Computed values

Formula & Symmetry & Case & Theory & Remark & Result \\
\hline
laitakarite (Bi4Se3) & R-3m & Te substituting for Se (3-fold site), 1 in 12 & HSE06+D3(BJ) & - & calculated HOMO-LUMO gap 0.000 eV \\
As1 Ga4 P1 Sb2 & Pmm2, no. 25 & neutral As_{Ga} center (next to 2 P and 2 Sb), supercell size: 32 atoms & vdW-DF2 & - & calculated HOMO-LUMO gap 0.063 eV \\
hexagonal GaTe & P63/mmc, no. 194 & Co_{Te} center, sublattice concentration 1/16 & HSE06+D3(BJ) & - & calculated HOMO-LUMO gap 0.185 eV; net spin magnetic moment per cell 1 μB; largest on-site spin moment 1.994 μB \\
CaMnF5 & C2/c & Mg substituting for Mn, 1 in 4 & HISS & not the ground state & calculated HOMO-LUMO gap 0.973 eV; net spin magnetic moment per cell 11 μB; largest on-site spin moment 3.341 μB \\